DFT results

When a 2D form of gallium monoselenide (GaSe) (bilayer, 0° twist, Se over deeper-lying Se) is calculated with MVS, the IP is 6.0 eV.